DFT results

PBE predicts that Pb3Sn2SeTe4 (I4mm) (remark: doubtful: it includes the strain energy of another functional's geometry) has a formation energy from the elements of -0.37 eV per atom.